| Formula | Symmetry | System | Method | Solution energy of Ge [eV] | Solution energy of Ge referenced to its chemical potential at saturation [eV] | Misfit volume of Ge [Å3] |
|---|---|---|---|---|---|---|
| Ta3W | Immm | dilute Ge solute | r²SCAN | -0.22 | 1.08 | -0.6 |
| monoclinic Co2Ir | Cm, monoclinic | dilute Ge impurity | r²SCAN | -0.09 | 0.58 | 3.0 |
| triclinic Ni7PtSi8 | P-1, triclinic | dilute Ge impurity | r²SCAN | 0.14 | 0.14 | 2.3 |
| W2C | Pbcn | dilute Ge solute | r²SCAN | 3.35 | 3.35 | 0.7 |
| cubic FeCo3 | Pm-3m, cubic | dilute Ge impurity | r²SCAN | -0.11 | 0.27 | 1.3 |
| tetragonal Fe5Ir4 | I4/mmm, tetragonal | dilute Ge impurity | r²SCAN | -0.31 | 0.11 | 0.1 |
| hexagonal MgZr6Sn | P-6m2, hexagonal | dilute Ge impurity | r²SCAN | -1.50 | 1.11 | -8.4 |
| tetragonal FeIr4 | I4/m, tetragonal | dilute Ge impurity | r²SCAN | 0.28 | 0.92 | 2.1 |
| Fe2Co5 | C2/m | dilute Ge solute | r²SCAN | -0.10 | 0.28 | 1.4 |